First-principles data

Task: estimate the r2SCAN+rVV10 result for Ca4Bi2Se (I-42d).
Answer: net magnetic moment μ 0.00 μB per atom

Q: What does r2SCAN+rVV10 give for LiThPbSb (P4/nmm)?
A: The net magnetic moment μ is 0.00 μB per atom.

Q: What does r2SCAN+rVV10 give for TlHF2 (No. 140)?
A: The net magnetic moment μ is 0.00 μB per atom.

Task: estimate the DFT-r2SCAN result for Ni6InSb (No. 187).
Answer: net magnetic moment μ 0.00 μB per atom

Task: estimate the DFT-PBE result for Ir2SiB2 (No. 139).
Answer: net magnetic moment μ 0.00 μB per atom

Task: estimate the r2SCAN+rVV10 result for Cd4GeSe6 (No. 9).
Answer: net magnetic moment μ 0.00 μB per atom

Task: estimate the DFT-r2SCAN result for TmPdGa2 (Cmcm) (remark: 4f moments left out).
Answer: net magnetic moment μ 0.00 μB per atom

Task: estimate the DFT-r2SCAN result for Al2B3 (No. 166).
Answer: net magnetic moment μ 0.00 μB per atom

Q: What does DFT-PBEsol give for Sr4Zn2SiSb3 (No. 8)?
A: The net magnetic moment μ is 0.00 μB per atom.

Q: What does DFT-r2SCAN give for cubic CsPbF3 (No. 221)?
A: The net magnetic moment μ is 0.00 μB per atom.

Q: What does r2SCAN+rVV10 give for Mg2P2Se6 (No. 148)?
A: The net magnetic moment μ is 0.00 μB per atom.

Task: estimate the r2SCAN+rVV10 result for MgBe2N2 (P-3m1).
Answer: net magnetic moment μ 0.00 μB per atom

Q: What does DFT-r2SCAN give for LaSeF (No. 194)?
A: The net magnetic moment μ is 0.00 μB per atom.

Q: What does DFT-r2SCAN give for PrMg2 (No. 129) (remark: 4f moments left out; the magnetic order is undecided)?
A: The net magnetic moment μ is 0.04 μB per atom.

Task: estimate the DFT-r2SCAN result for UNi2As2 (No. 129) (remark: the magnetic order is undecided).
Answer: net magnetic moment μ 0.00 μB per atom

Q: What does DFT-r2SCAN give for VNiPt7Cu (Pm)?
A: The net magnetic moment μ is 0.00 μB per atom.

Task: estimate the DFT-PBE result for Li2BaGe (Pmmn).
Answer: net magnetic moment μ 0.00 μB per atom

Task: estimate the DFT-r2SCAN result for L12 ScAl3 (Pm-3m).
Answer: net magnetic moment μ 0.00 μB per atom

Task: estimate the DFT-r2SCAN result for Na3PO4 (I-42m).
Answer: net magnetic moment μ 0.00 μB per atom

Task: estimate the DFT-r2SCAN result for RbKGe2O3 (No. 166).
Answer: net magnetic moment μ 0.00 μB per atom

Q: What does DFT-PBE give for K3Cu4Se4 (No. 10)?
A: The net magnetic moment μ is 0.00 μB per atom.

Task: estimate the DFT-r2SCAN result for Ba3In2O5Se (No. 123).
Answer: net magnetic moment μ 0.00 μB per atom

Task: estimate the DFT-r2SCAN result for ScNi3 (No. 221).
Answer: net magnetic moment μ 0.15 μB per atom

Task: estimate the DFT-r2SCAN result for Th2PbN (P4/nmm).
Answer: net magnetic moment μ 0.00 μB per atom